Simulation summary

Within MACE-MPA-0 (machine-learned potential), trigonal ScLuTi₂O₆ in P3̄m1, No. 164 is found to have a C44 of 67.03 GPa, a VRH Poisson's ratio of 0.353, a longitudinal sound velocity vl (polycrystalline) of 6.709 km/s, a polycrystalline shear wave velocity of 3.201 km/s and a Debye temperature from elastic constants of 467.2 K. Within PBE+D3(BJ), hexagonal InBNP in P6̄m2, No. 187 (remark: doubtful) is found to have a C44 of 4.83 GPa and a VRH Poisson's ratio of 0.351. tetragonal CrNbSe₂O₁₀ in P4, No. 75 was studied in CHGNet 0.3.0 (machine-learned potential), where its C44 equals 23.64 GPa, its VRH Poisson's ratio equals 0.172, its longitudinal sound velocity vl (polycrystalline) equals 4.081 km/s, its polycrystalline shear wave velocity equals 2.570 km/s and its Debye temperature from elastic constants equals 357.5 K. D023 hafnium trialuminide in I4/mmm, No. 139 was studied in PET-OMat-S (machine-learned potential), where its C44 equals 72.22 GPa, its VRH Poisson's ratio equals 0.226, its longitudinal sound velocity vl (polycrystalline) equals 5.597 km/s, its polycrystalline shear wave velocity equals 3.329 km/s and its Debye temperature from elastic constants equals 425.4 K. rhombohedral Li₂TaSbO₆ in R3, No. 146 was studied in CHGNet 0.3.0+D3(BJ) (machine-learned potential), where its C44 equals 4.00 GPa and its VRH Poisson's ratio equals 0.390. Within GGA-PBE, rhombohedral AuCu₃OS in R3m, No. 160 is found to have a C44 of 4.58 GPa. tetragonal MgCdSn₂As₄ in I4̄, No. 82 was studied in PET-OMat-S+D3(BJ) (machine-learned potential), where its C44 equals 29.09 GPa, its VRH Poisson's ratio equals 0.321, its longitudinal sound velocity vl (polycrystalline) equals 3.958 km/s, its polycrystalline shear wave velocity equals 2.031 km/s and its Debye temperature from elastic constants equals 223.4 K. trigonal Al₂InGaO₆ in P3̄m1, No. 164 was studied in SevenNet-l3i5 (machine-learned potential), where its C44 equals 109.9 GPa, its VRH Poisson's ratio equals 0.304, its longitudinal sound velocity vl (polycrystalline) equals 7.627 km/s, its polycrystalline shear wave velocity equals 4.048 km/s and its Debye temperature from elastic constants equals 613.7 K. Within r²SCAN, cubic YCu₂Lu in Fm3̄m, No. 225 is found to have a C44 of 39.66 GPa, a VRH Poisson's ratio of 0.288, a longitudinal sound velocity vl (polycrystalline) of 4.032 km/s, a polycrystalline shear wave velocity of 2.201 km/s and a Debye temperature from elastic constants of 269.6 K. In2PSb in P-4m2 was studied in LDA (remark: doubtful), where its C44 equals 33.13 GPa, its VRH Poisson's ratio equals 0.305, its empirical Vickers hardness estimate equals 3.828 GPa, its longitudinal sound velocity vl (polycrystalline) equals 4.067 km/s, its polycrystalline shear wave velocity equals 2.156 km/s and its Debye temperature from elastic constants equals 233.2 K. Ga2TeS in P4/mmm was studied in PET-OMAD-S (machine-learned potential), where its C44 equals 23.40 GPa, its VRH Poisson's ratio equals 0.315, its longitudinal sound velocity vl (polycrystalline) equals 4.101 km/s, its polycrystalline shear wave velocity equals 2.130 km/s and its Debye temperature from elastic constants equals 256.1 K. As measured, Ag (Fm-3m) has a C44 of 45.5 GPa (cubic, single crystal, 298 K, adiabatic), a Poisson's ratio of 0.367 (293 K, isotropic aggregate), a longitudinal speed of sound of 3.65 km/s (isotropic), a transverse speed of sound of 1.61 km/s (isotropic) and a Debye temperature of 225 K (fcc, bulk value). Within GGA-PBE, elemental silver is found to have a C44 of 42.05 GPa, a VRH Poisson's ratio of 0.362, a longitudinal sound velocity vl (polycrystalline) of 3.575 km/s, a polycrystalline shear wave velocity of 1.665 km/s and a Debye temperature from elastic constants of 213.6 K. CaF2-type nickel disilicide was studied in GGA-PBE, where its C44 equals 68.76 GPa. Within GGA-PBEsol, tetragonal HfSiS in P4/nmm, No. 129 is found to have a C44 of 97.03 GPa, a VRH Poisson's ratio of 0.224, a longitudinal sound velocity vl (polycrystalline) of 5.849 km/s, a polycrystalline shear wave velocity of 3.490 km/s and a Debye temperature from elastic constants of 454.7 K. Within SevenNet-l3i5 (machine-learned potential), tetragonal Ta₄Ag in I4/mmm, No. 139 (remark: doubtful: it relaxed to a cell whose proportions differ from the given one's by over 8%) is found to have a C44 of 59.90 GPa. Within PET-MAD-S 1.6 (machine-learned potential), TiNbCAl in R3m is found to have a C44 of 94.39 GPa, a VRH Poisson's ratio of 0.230, a longitudinal sound velocity vl (polycrystalline) of 7.408 km/s, a polycrystalline shear wave velocity of 4.385 km/s and a Debye temperature from elastic constants of 596.8 K. tetragonal Al₂AsSb in P4̄m2, No. 115 was studied in PET-OMat-S (machine-learned potential), where its C44 equals 41.87 GPa. rhombohedral InGaAsBi in R3m, No. 160 was studied in r²SCAN+SOC, where its C44 equals 20.82 GPa, its VRH Poisson's ratio equals 0.282, its longitudinal sound velocity vl (polycrystalline) equals 3.500 km/s, its polycrystalline shear wave velocity equals 1.927 km/s and its Debye temperature from elastic constants equals 205.2 K. Within MACE-MPA-0 (machine-learned potential), rhombohedral InAlO₃ in R32, No. 155 is found to have a C44 of 79.93 GPa, a VRH Poisson's ratio of 0.299, a longitudinal sound velocity vl (polycrystalline) of 7.199 km/s, a polycrystalline shear wave velocity of 3.855 km/s and a Debye temperature from elastic constants of 579.1 K. Within PET-MAD-S 1.6 (machine-learned potential), trigonal LaScAlN₃ in P3m1, No. 156 is found to have a C44 of 95.42 GPa, a VRH Poisson's ratio of 0.287, a longitudinal sound velocity vl (polycrystalline) of 6.977 km/s, a polycrystalline shear wave velocity of 3.815 km/s and a Debye temperature from elastic constants of 548.0 K. tetragonal PbSiGe₂ in P4̄m2, No. 115 was studied in PET-OMAD-S (machine-learned potential), where its C44 equals 31.87 GPa. tetragonal titanium dihydride in I4/mmm, No. 139 (on the lattice of ZrH2) was studied in SevenNet-l3i5 (machine-learned potential), where its C44 equals 31.69 GPa, its VRH Poisson's ratio equals 0.270, its longitudinal sound velocity vl (polycrystalline) equals 5.762 km/s, its polycrystalline shear wave velocity equals 3.236 km/s and its Debye temperature from elastic constants equals 509.8 K. cubic LiPd₂Sn in Fm3̄m, No. 225 was studied in GGA-PBE, where its C44 equals 54.78 GPa and its VRH Poisson's ratio equals 0.401. tetragonal SnGeSi₁₄ in P4̄2m, No. 111 was studied in PET-OMat-S (machine-learned potential), where its C44 equals 67.00 GPa.